Simulation summary

lanthanum magnesium platinum oxide (La2MgPtO6) (space group R-3, no. 148) by r²SCAN -> maximum phonon frequency 705 cm^-1, highest LO phonon frequency at Γ 699 cm^-1, average phonon frequency 325 cm^-1, Debye temperature from the mean lattice vibrational frequency 623 K, maximum phonon gap width Δω_max 73 cm^-1, zero-point vibrational energy 60.4 meV per atom
Y4MnOS6 (space group P63mc, no. 186) by r2SCAN and HSE06 -> ε_∞ 6.46, ε_0 − ε_∞ 14.3, refractive index 2.54, birefringence Δn 0.036, sub-bandgap reflectance 0.190, optical polarizability 36.1 Å³ per formula unit
V2O2(CN2) (space group P-3m1, no. 164) by r²SCAN -> single-axis rms displacement u_rms (V, 0 K) 0.038 Å, single-axis rms displacement u_rms (C, 0 K) 0.056 Å, single-axis rms displacement u_rms (O, 0 K) 0.049 Å, single-axis rms displacement u_rms (N, 0 K) 0.061 Å
K2PbP4O12 (space group I-4, no. 82), at T = 300 K by r²SCAN -> phonon frequency below which 50% of the heat is carried for a grain size of 100 nm 41 cm^-1, phonon frequency below which 90% of the heat is carried for a grain size of 100 nm 503 cm^-1